DFT results

Within HSE06 on r2SCAN geometries, a Zn atom (bonded to 4 O at 1.93 to 2.02 Å) in non-crystalline In–Ga–Zn oxide with [In]:[Ga]:[Zn] = 1:3:6 (melt-quench model no. 8, without defects) (remark: such values missed their lab check; a learned potential made the glass) is found to have a QCC C_Q for Zn-67 of 14.9 MHz.
Within HSE06 on r2SCAN geometries, a Zn atom (bonded to 4 O at 1.94 to 2.06 Å) in a-GaZnO (Ga:Zn = 1:1) (melt-quench model no. 6, without defects) (remark: such values missed their lab check; a learned potential made the glass) is found to have a QCC C_Q for Zn-67 of -14.5 MHz.
Within r²SCAN, a Zn atom (with a share of the trapped electrons; neighbours O at 1.92, 2.02 and 2.26 Å; nearest metal Ga at 2.38 Å; 4.93 Å from the defect) at an O vacancy holding one H (charge -1; as H on metal; the missing O was bonded to 1 Ga and 2 Zn; nearest metals Zn at 1.3 Å, Zn at 2.0 Å, Ga at 2.7 Å, Ga at 3.2 Å and Ga at 3.4 Å) in amorphous Ga-Zn oxide (Ga:Zn = 1:2) (remark: such values missed their lab check; a learned potential made the glass; metals trap two of the electrons, and in HSE06 such forms are almost never as stable as charge +1) is found to have a QCC C_Q for Zn-67 of 33.0 MHz and an asymmetry parameter η of the electric field gradient tensor of 0.84.
Within HSE06 on r2SCAN geometries, a Zn atom (bonded to 3 O; 3.54 Å from the defect) at an O vacancy with one H 4.0 Å away (charge -1; as H on metal; the missing O was bonded to 4 Zn; the metals nearest to the vacant site are In at 1.9 Å, Zn at 2.0 Å, Zn at 2.0 Å, Zn at 2.0 Å and In at 3.2 Å) in a-InZnO (In:Zn = 1:5) (remark: such values missed their lab check; a learned potential made the glass; it may ionize in a larger cell; metals trap two of the electrons, and in HSE06 such forms are almost never as stable as charge +1) is found to have a QCC C_Q for Zn-67 of 51.3 MHz.
A Zn atom (bonded to 4 O; 3.10 Å from the defect) at an O vacancy (charge +2; the missing O was bonded to 3 In; nearest metals In at 2.3 Å, In at 2.3 Å, In at 2.4 Å, Zn at 3.1 Å and In at 3.6 Å) in a-InZnO (In:Zn = 2:1) was studied in HSE06 on r2SCAN geometries (remark: such values missed their lab check; a learned potential made the glass), where its QCC C_Q for Zn-67 equals 17.2 MHz.
A Zn atom (bonded to 3 O; to 4 O without the defect; 2.73 Å from the defect) at interstitial H (charge -1; as a hydroxyl; nearest metals Zn at 2.5 Å, In at 2.7 Å, Zn at 2.7 Å, Zn at 2.8 Å and In at 3.1 Å) in non-crystalline In–Ga–Zn oxide with [In]:[Ga]:[Zn] = 2:1:3 was studied in r²SCAN (remark: such values missed their lab check; a learned potential made the glass; metals trap two of the electrons, and in HSE06 such forms are almost never as stable as charge +1; includes a lasting rearrangement of the glass), where its QCC C_Q for Zn-67 equals 50.2 MHz and its asymmetry parameter η of the electric field gradient tensor equals 0.32.
A Zn atom (bonded to 4 O and 1 H; to 4 O without the defect; 1.87 Å from the defect) at an O vacancy holding one H (charge -1; as H on metal; the missing O was bonded to 2 In and 1 Zn; nearest metals Zn at 1.9 Å, In at 2.1 Å, In at 2.2 Å, Zn at 2.6 Å and Zn at 2.9 Å) in amorphous In-Zn oxide (In:Zn = 1:3) was studied in LAK on r2SCAN geometries (remark: such values missed their lab check; a learned potential made the glass; it may ionize in a larger cell; metals trap two of the electrons, and in HSE06 such forms are almost never as stable as charge +1), where its QCC C_Q for Zn-67 equals -18.1 MHz.
Within r²SCAN, a Zn atom (bonded to 4 O; 3.99 Å from the defect) (the higher in coupling of 2 such) at interstitial H (charge -1; as H on metal; nearest metals Ga at 1.6 Å, In at 2.2 Å, Zn at 2.6 Å, Zn at 2.7 Å and Ga at 3.6 Å) in non-crystalline In–Ga–Zn oxide with [In]:[Ga]:[Zn] = 1:1:2 (remark: such values missed their lab check; a learned potential made the glass; usually not the lowest form at this charge; includes a lasting rearrangement of the glass; the sign means little, as η is near 1) is found to have a QCC C_Q for Zn-67 of -15.5 MHz and an asymmetry parameter η of the electric field gradient tensor of 0.91.